DFT results

Calculations on double perovskite LiO6ReSr2 in No. 87 (gap: own, wavelength: 2000, pitch: 900, height: 1000) with r2SCAN+rVV10, with independent particles yield a film RI at 2000 nm of 2.39 and an imaginary part of the film's refractive index at 2000 nm of 0.00.

With r2SCAN with the gap of HSE06, with independent particles, we obtain for Ag2Nb4O11 in No. 9 (gap: HSE06, wavelength: 2000, pitch: 900, height: 1000) a film RI at 2000 nm of 2.35 and an imaginary part of the film's refractive index at 2000 nm of 0.00.